Simulation summary

[RPBE-D3//r²SCAN+rVV10] aminated m-HfO2(001) (3.8 bridging NH2, 3.8 bridging OH per nm²) with adsorbed O3, molecular adsorbate, areal density 0.95 nm⁻² (remark: not checked against measurements; the surface is metastable, as it has a lower form; at best metastable, as a reacted form is lower in r2SCAN+rVV10; a bond of the surface opens): adsorption energy (negative if bound) = -0.71 eV
[HSE06-D3//r²SCAN+rVV10] SiCl4 on clean hexagonal La2O3(0001), molecular adsorbate, areal density 0.83 nm⁻² (remark: not checked against measurements; at best metastable, as a reacted form is lower in r2SCAN+rVV10): adsorption energy (negative if bound) = -2.22 eV
[optB88-vdW//rev-vdW-DF2] I2 on Al-terminated Al3Ta(110) (remark: the same calculation in rev-vdW-DF2 missed its lab check; some starts fell apart, so it may be short-lived): adsorption energy (negative if bound) = -1.51 eV, formation energy (against HI(g) and H2(g)) = -1.55 eV
[r²SCAN+rVV10] N2H4 on low-cristobalite SiO2(101) with OSiMe3 and OH densities of 2.4 and 2.4 per nm², respectively, molecular adsorbate, areal density 0.61 nm⁻² (remark: not checked against measurements; one of several forms of this termination): adsorption energy (negative if bound) = -0.90 eV